First-principles data

crystal & space group & case & theory & remark & result \\
\hline
reaction VOCl(g) + e⁻ → VCl⁺(g) + O(g) + 2e⁻ & - & - & ωB97M-V//ωB97X-D3(BJ) & not checked against measurements; unsure, as CCSD(T) disagrees & Eth (thermochemical, 0 K) 13.70 eV \\
amorphous indium zinc oxide with an atomic In:Zn ratio of 1:1 & - & O atom (neighbours Zn at 1.93 Å (which has 4 O), Zn at 1.97 Å (4 O), In at 2.09 Å (5 O); 2.53 Å from the defect) at interstitial H (charge 0; as H on metal; nearest metals Zn at 1.7 Å, In at 2.2 Å, Zn at 2.3 Å, In at 2.6 Å and Zn at 2.9 Å) & r2SCAN & a learned potential made the glass; the structure isn't a minimum in HSE06; this form is never the stable one in HSE06 & s-like net spin within the atom's PAW radius 0.002 electrons; p-orbital spin population in the atom's PAW sphere 0.101 electrons \\
interstitial H in amorphous In-Ga-O with an In/Ga atomic ratio of 3/1 & - & S6 (180-atom structural model) & r2SCAN & a learned potential made the glass; not checked against measurements; the RPA puts such levels lower in energy & thermodynamic transition level (+1/-1) below EC (most favorable site per charge state, only hydride configurations at q = -1) -1.17 eV; EC − ε(+1/-1) with each charge state at its lowest-energy site -0.90 eV \\
atomic N adsorbed on Si-terminated TiSi(210) (axes b < c < a) & - & - & optB88-vdW//rev-vdW-DF2 & the same calculation in rev-vdW-DF2 missed its lab check & E_f (vs. NH₃(g), H₂(g)) -0.47 eV \\
4H-SiC & P6₃mc & V(Si)–Fᵢ center, polytype: 4H, defect charge: 0, total spin: 3/2, Si site: hexagonal, approx. defect point group: Cs & PBEsol on HSE06 geometries & such values missed their lab check; a state with opposed spins is lower; not HSE06's ground state; not corrected for spin contamination; values under 150 MHz may be the supercell's & ZFS parameter D (spin-spin only) 1147 MHz; magnitude of the zero-field splitting parameter E (spin-spin contribution only) 11 MHz \\
a-Al₂O₃ with a surface OH coverage of 7.2 per nm² & - & reaction O-H* + BuCHCH2 → O-(BuCHCH2·H)* (BuCHCH2 = 1-hexene), 1.11 nm² periodic slab model & ωB97M-V//r2SCAN+rVV10 & not checked against measurements; one patch of a glass that a learned potential made; the slab has a lower form & E(adsorbed products) − E(separated reactants) -1.02 eV \\
clean (111) facet of Cu & - & MoO2Cl2 adsorbed, 0.88 nm² periodic slab model & rev-vdW-DF2//r2SCAN+rVV10 & this method missed its lab check on desorption & ΔE_ads for the molecularly adsorbed state (negative = stable) -0.88 eV \\
gas-phase ion-pair dissociation e⁻ + VOBr → VO⁺ + Br⁻ + e⁻ & - & - & PBE0-D3(BJ)//ωB97X-D3(BJ) & not checked against measurements & Eth (thermochemical, 0 K) 7.89 eV \\
uncoated Cu₂O(111) substrate & - & ordered monolayer of the carboxylic acid C13H23F3O2 (R-COOH → RCOO* + H*, R = 12,12,12-trifluorododecyl, H* on a surface anion), surface density 3.23 molecules per nm², 1 in each cell & BEEF-vdW on rev-vdW-DF2 geometries & not checked against measurements; a non-stoichiometric surface may be more stable; protons moved, so the layer isn't quite the equation's product; includes a rearrangement of the surface & reaction energy per molecule relative to the uncoated surface and gas-phase molecules (negative = favorable) -2.17 eV \\
transition state of the gas-phase silylation MoCp(CO)2(NO) + SiH4 → Mo(SiH3)(CO)2(NO) + CpH & - & on the singlet surface & ωB97X-D3(BJ) & - & Mo-C distance (breaking bond) 2.26 Å; Mo-C Mayer bond order (breaking bond) 1.72; H-Si distance (breaking bond) 2.69 Å; H-Si Mayer bond order (breaking bond) 0.00; r(Mo–Si) for the bond being formed 2.53 Å; Mayer bond order between the bond-forming Mo and Si atoms 0.86 \\
AlF₃ in amorphous form & - & reaction Al(acac)* + F* + Sn(acac)2(g) → Al(acac)2* + SnF(acac)(g) at a top Al atom (originally bonded to 5 F), in-plane supercell area: 1.39 nm2 & rev-vdW-DF2//r2SCAN+rVV10 & not checked against measurements; crowded by its periodic images; one site of one small amorphous model & ΔE_rxn for the ligand-uptake step -0.75 eV \\
glassy phosphosilicate network of composition Si₃₂P₄O₇₄ with 0.125 P atoms per Si & - & reaction Si-O + HF → Si-F + H-O of one molecule with one Si-O bond, for one 1.6 Å Si–O bond chosen for its low-energy transition state, attacked Si coordinated by 4 O, leaving O by 2 Si, Si–O–Si angle 147° & rev-vdW-DF2 on r2SCAN+rVV10 geometries & the same calculation in r2SCAN+rVV10 missed its lab check on reaction energies; the glass is a bond-switching model; the molecule splits at another bond first & energy change on reaction, starting from the free gas and the gas-free glass (negative when favoured) 0.20 eV \\
a-InGaZnO (In:Ga:Zn = 1:3:2) & - & Ga atom (bonded to 4 O at 1.82 to 1.94 Å), pristine structure from quench run 1 & HSE06 on r2SCAN geometries & such values missed their lab check; a learned potential made the glass & quadrupole interaction constant C_Q of the ⁷¹Ga nucleus -21.0 MHz \\
La on Ta's site in amorphous TaN & - & mean over sites & RPBE on r2SCAN geometries & not checked against measurements; a learned potential made the glass; some hops differ from the host atom's; other atoms move most in some hops; some hops don't start from their lowest state; sites were chosen for an easy hop of the host's atom & difference in vacancy-mediated diffusion activation energy from Ta self-diffusion, taken as barrier difference less vacancy binding energy -3.24 eV \\
low quartz (SiO₂) & - & Cuᵢ defect, charge +2, spin 1/2, about C1 symmetry, nucleus: Cu with 4 O at 1.89 to 2.26 Å, part of the defect and with the most spin & PBEsol on HSE06 geometries & - & Voronoi atomic spin population ρ 0.596 electrons \\
bulk CoCl₂ crystal & R-3m & etch reaction CoCl2(s) + pyridine(g) → CoCl2(py)(g) (py = pyridine) & HSE06-D3(BJ)//r2SCAN+rVV10 & only r2SCAN+rVV10 has a lab check's verdict & overall reaction energy per atom removed 0.97 eV \\